DFT results

Formula & Symmetry & Case & Functional & Result \\
\hline
CGe$_{12}$Si$_{3}$ & P3m1, No. 156 & - & BEEF-vdW & density of states within about 0.4 eV of the Fermi level 0.074 states/eV per atom \\
PdTeSe & P21/c & +1.6% uniaxial strain along [010], other dimensions held & hybrid DFT (HSE06) & density of states within about 0.4 eV of the Fermi level 0.417 states/eV per atom \\
4Ha-tantalum diselenide & - & under biaxial strain of -3% in the (0001) plane & DFT-LDA & density of states within about 0.4 eV of the Fermi level 0.663 states/eV per atom \\
RuAl$_{2}$ & Pnma, No. 62 & - & DFT (PBEsol) & density of states within about 0.4 eV of the Fermi level 0.385 states/eV per atom; shear modulus (Hill average) 88.12 GPa; Young's modulus (Hill average) 226.2 GPa; energy relative to the I4/mmm structure 64.18 meV/atom; Poisson's ratio (Hill average) 0.283; longitudinal speed of sound in a polycrystal 6.848 km/s \\
Nb2Ru & P4/mmm & - & DFT-LDA & density of states within about 0.4 eV of the Fermi level 0.964 states/eV per atom \\
Mn3PtC & P-4m2 & - & rev-vdW-DF2 & density of states within about 0.4 eV of the Fermi level 0.781 states/eV per atom; largest spin moment on one atom 2.399 μB \\
A15 Nb$_{3}$Pt & - & - & SG4 & density of states within about 0.4 eV of the Fermi level 1.079 states/eV per atom \\
ScIrCoAl & I-4m2, No. 119 & - & DFT (r2SCAN) & density of states within about 0.4 eV of the Fermi level 0.267 states/eV per atom \\